crystal  symmetry  functional  result
Al2OZr3  P4132, no. 213  r2SCAN  interband contribution to ε2 at 0.5 eV 55; interband contribution to ε2 at 0.75 eV 37; interband contribution to ε2 at 1 eV 39; interband contribution to ε2 at 1.25 eV 31; interband contribution to ε2 at 1.5 eV 26; interband contribution to ε2 at 2 eV 20
AgAu14Mg  P4/mmm, no. 123  r2SCAN  interband contribution to ε2 at 3 eV 8.6; interband contribution to ε2 at 5 eV 4.5